Simulation summary

According to PBE+D3(BJ), CdSnO3 (R32, No. 155) (+3% biaxial strain in the (0001) plane) has a volume of 13.8 Å³ per atom.

According to MACE-MPA-0+D3(BJ) (machine-learned potential), ZrSSe (P3m1) has a shear modulus (Hill average) of 22.57 GPa, a Young's modulus (Hill average) of 55.81 GPa, an elastic constant C11 of 126.8 GPa, an elastic constant C12 of 22.86 GPa, an elastic constant C13 of 8.16 GPa and an elastic constant C33 of 39.27 GPa.

At the MACE-MPA-0 (machine-learned potential) level, ZrHf2NbN4 (Cmmm, No. 65) (+1.2% uniaxial strain along [010]) shows a volume of 11.7 Å³ per atom.

At the PBEsol level, SbFeO2F2 (C2/c) (at 6 GPa) (remark: doubtful: the result may have an error that comes from the set-up or the analysis) shows a largest spin moment on one atom of 3.660 μB.

At the PBE+D3(BJ) level, cubic SrF2 (Fm-3m) (+1.6% biaxial strain in the (110) plane) (remark: doubtful) shows a hole mass (harmonic mean over directions) of 2.165 m_e.

At the PET-OMAD-S (machine-learned potential) level, Si9C (Cm, No. 8) (remark: without LO-TO splitting) shows a top optical phonon of 715 cm⁻¹.

According to PBE, a two-dimensional crystal of GaTe (+2% biaxial strain in its plane) has an ionization potential of 5.22 eV.

According to LDA, wurtzite SiGe (P63mc) has a calculated band gap of 0.33 eV. As measured, Si0.5Ge0.5 (alloy, amorphous) has an optical gap of 1.45 eV (film, hydrogenated a-Si,Ge:H, about 50 at.% Ge, glow discharge, Tauc plot).

At the MACE-MPA-0 (machine-learned potential) level, Ge4S2SeTe (I-4m2, No. 119) (at 8 GPa) shows a volume of 20.4 Å³ per atom.

At the PET-OMat-S (machine-learned potential) level, Hf2GeNbO8 (Pmm2, No. 25) shows a volume of 11.2 Å³ per atom.

At the MACE-MPA-0 (machine-learned potential) level, TaNbN2 (P-6, No. 174) shows a bulk modulus of 350 GPa.

At the PET-OMAD-S (machine-learned potential) level, PbGeSTe (Pmmn, No. 59) shows an energy of formation of -0.30 eV per atom.

At the PET-MAD-S 1.6 (machine-learned potential) level, Zr2VN3 (P-6m2, No. 187) shows an energy of formation of -1.37 eV per atom.

According to PBE, SnSi4 (R-3m, No. 166) has a lattice constant a of 4.029 Å, a lattice constant c of 49.59 Å, a density of 3.302 g/cm³, a mean distance to the nearest neighbour of 2.411 Å, a shortest distance from Sn to its first shell of neighbours of 2.534 Å and a longest distance from Sn to its first shell of neighbours of 2.622 Å.

At the rev-vdW-DF2 level, WMo (Cmmm, No. 65) shows a volume of 15.8 Å³ per atom.

According to WC, RuCoPtNi (Pmmm, No. 47) (remark: not the ground state) has a density of states within about 0.2 eV of the Fermi level of 1.601 states/eV per atom, a spin polarisation near the Fermi level of -10.22 % and a largest spin moment on one atom of 1.334 μB.